| compound | space group | theory | ΔE$_f$ [eV per atom] |
|---|---|---|---|
| Co3InSnS2 | R-3m | DFT (r2SCAN) | -0.3 |
| Ba4GeSiS8 | Pmc21 | DFT (r2SCAN) | -1.8 |